First-principles data

With transition-state theory on r2SCAN+rVV10, we obtain for tricarbonyl(trimethylenemethane)ruthenium adsorbed on a full inhibitor layer of (dimethylamino)dimethyl(octyl)silane (bound by SiMe2(nOct)(NMe2) → SiC12H28N* + ½ H2; 1.1 per nm²) on bare (100) face of TiN (surface cell area 1.78 nm²) (remark: not checked against measurements; with estimated vibrations) a log10 of the rate constant of molecular desorption in s⁻¹ (150 °C) of 12.0.

Calculations on the reaction O-H* + MoO2Cl2 → O-MoO2Cl* + HCl at a full inhibitor layer of bis(dimethylamino)dimethylsilane (bound by SiMe2(NMe2)2 + H* → SiC4H12N* + C2H7N; 1.7 per nm²) on amorphous HfO2 with 6.7 OH per nm² (1.19 nm² cell) with rev-vdW-DF2//r2SCAN+rVV10 (remark: not checked against measurements; one patch of a glass that a learned potential made) yield a reaction energy (from the separated reactants to the separated products) of -0.70 eV.

With transition-state theory on HSE06-D3(BJ)//r2SCAN+rVV10, we obtain for bis(cyclopentadienyl)ruthenium adsorbed on low-cristobalite SiO2(101) carrying 4.9 single (non-geminal) silanols per nm² (1.63 nm² supercell, gas pressure 10 Pa) (remark: not checked against measurements) a log10 of the equilibrium fractional coverage by the intact molecule, ignoring reactions (250 °C) of -5.0.

Calculations on H2O adsorbed on a full inhibitor layer of 1-octanethiol (bound by OctSH → C8H17S* + ½ H2; 5.7 per nm²) on bare Ru(0001) surface (surface cell area 1.57 nm²) with r2SCAN+rVV10 yield a change in the cell's dipole moment on adsorption (positive if its positive end points outward) of -0.18 e Å, a change in work function on adsorption of 0.20 eV, a zero-point correction to the adsorption energy of 0.07 eV and a harmonic entropy of adsorption (250 °C, 1 bar) of -135 J/(mol K).

With transition-state theory on rev-vdW-DF2//r2SCAN+rVV10, we obtain for bis(ethylcyclopentadienyl)ruthenium adsorbed on a full inhibitor layer of isopropanol (bound by iPrOH → C3H7O* + ½ H2; 3.4 per nm²), less one molecule per cell, on bare Cu(111) surface (1.48 nm² supercell, gas pressure 10 Pa) (remark: not checked against measurements; with estimated vibrations) a log10 of the equilibrium fractional coverage by the intact molecule, ignoring reactions (250 °C) of -7.2.

With r2SCAN+rVV10, we obtain for the reaction Si-H* + MoCl5 → Si-MoCl4* + HCl on (2×1)-reconstructed Si0.5Ge0.5(100) with each dimer atom capped by one H (surface cell area 1.22 nm²) (remark: this method missed its lab check on barriers; one random arrangement of the alloy) an activation barrier (from the adsorbed state) of 0.73 eV and a transition-state energy (relative to the separated reactants) of -0.10 eV.

Calculations on HfCl4 adsorbed on a full inhibitor layer of butanethiol (bound by BuSH → C4H9S* + ½ H2; 6.5 per nm²), less one molecule per cell, on bare (110) face of NiAl (surface cell area 0.92 nm²) with transition-state theory on optB88-vdW//r2SCAN+rVV10 (remark: not checked against measurements; the reference layer relaxed to a lower form; with estimated vibrations) yield a log10 of the rate constant of molecular desorption in s⁻¹ (150 °C) of 11.3, a log10 of the rate constant of molecular desorption in s⁻¹ (250 °C) of 12.3 and a log10 of the rate constant of molecular desorption in s⁻¹ (350 °C) of 13.0.

Calculations on the reaction [C3H4F3S]* + HfCl4 → Cl* + [C3H4F3S]HfCl3 at a full inhibitor layer of CF3C2H4SH (bound by CF3C2H4SH → C3H4SF3* + ½ H2; 6.1 per nm²), less one molecule per cell, on bare W(110) (1.48 nm² cell) with rev-vdW-DF2//r2SCAN+rVV10 (remark: not checked against measurements; from a constrained structure, not a true saddle; the reference layer relaxed to a lower form; the top may be a constrained point on the way into the layer) yield a transition-state energy (relative to the separated reactants) of 1.67 eV.

Calculations on MoCl5 adsorbed on a full inhibitor layer of butanethiol (bound by BuSH → C4H9S* + ½ H2; 5.0 per nm²) on (110)-oriented Mo with a (2×1) superstructure of O in threefold hollows (one O per two surface Mo atoms) (surface cell area 1.82 nm²) with transition-state theory on r2SCAN+rVV10 (remark: not checked against measurements; each molecule is taken to wait as the bound ion; the adsorbed precursor is ionized, so this holds only at about one per cell; with estimated vibrations) yield a Arrhenius activation energy of molecular desorption (400 °C) of 1.49 eV, a log10 of the prefactor of molecular desorption in s⁻¹ (400 °C) of 16.8, a log10 of the rate constant of molecular desorption in s⁻¹ (250 °C) of 2.4, a log10 of the rate constant of molecular desorption in s⁻¹ (400 °C) of 5.7 and a log10 of the rate constant of molecular desorption in s⁻¹ (550 °C) of 7.7.

Calculations on the initial uptake of tetrakis(tert-butoxo)hafnium with no inhibitor on bare Cu(111) versus 4H-SiC(0001), with one OH on each top Si atom (precursor partial pressure 10 Pa) with transition-state theory on rev-vdW-DF2//r2SCAN+rVV10 (no better than guessing on published processes) (remark: this method missed its lab check on sticking probabilities; first steps on ideal surfaces, not a film's selectivity; the limits are for a further step that takes 1 s or no time; this approach missed its lab check on selectivity) yield a lower limit of log10 of the uptake rate on Cu(111) over that on hydroxylated SiC (250 °C) of 3.1, a lower limit of log10 of the uptake rate on Cu(111) over that on hydroxylated SiC (350 °C) of 1.2, a upper limit of log10 of the uptake rate on Cu(111) over that on hydroxylated SiC (250 °C) of 6.0 and a upper limit of log10 of the uptake rate on Cu(111) over that on hydroxylated SiC (350 °C) of 5.5.

With transition-state theory on rev-vdW-DF2//r2SCAN+rVV10, we obtain for the reaction HfCl4 → HfCl3* + Cl* at a full inhibitor layer of pyridine (bound by pyridine → C5H4N* + H*; 3.8 per nm²), less one molecule per cell, on clean (001) surface of C54-type TiSi2 (1.57 nm² supercell, gas pressure 10 Pa) (remark: not checked against measurements; a higher saddle may lie on the way; the product can fall back, so it assumes a further step that takes 1 s; the slab has a lower form; with estimated vibrations) a log10 of the net rate per site in s⁻¹, ignoring competing reactions (150 °C) of -18.0, a log10 of the net rate per site in s⁻¹, ignoring competing reactions (250 °C) of -14.6 and a log10 of the net rate per site in s⁻¹, ignoring competing reactions (350 °C) of -12.3.

With transition-state theory on r2SCAN+rVV10, we obtain for the reaction Ru(PhEt)(Et-chd) → Ru(PhEt)* + Et-chd (Ru(PhEt)(Et-chd) = (1-ethyl-1,4-cyclohexadiene)(ethylbenzene)ruthenium) on amorphous MoO3 slab with a surface OH density of 4.1 per nm², modeling the native oxide on molybdenum (1.46 nm² supercell, gas pressure 10 Pa) (remark: this method missed its lab check on sticking probabilities; a lower path may exist; an upper limit; from a constrained structure, not a true saddle; its electronic state is in doubt; one patch of a glass that a learned potential made; with estimated vibrations) a log10 of the net rate per site in s⁻¹, ignoring competing reactions (150 °C) of -0.5, a log10 of the net rate per site in s⁻¹, ignoring competing reactions (250 °C) of 2.1, a log10 of the net rate per site in s⁻¹, ignoring competing reactions (350 °C) of 3.7 and a log10 of the net rate per site in s⁻¹, ignoring competing reactions (450 °C) of 4.0.